{"compound": "SrMnAs2", "space_group": "P4/nmm", "method": "r²SCAN", "volume [Å³/atom]": 23.2}
{"compound": "Al2 Co15 Th2", "space_group": "R-3m, No. 166", "method": "r²SCAN", "volume [Å³/atom]": 13.2}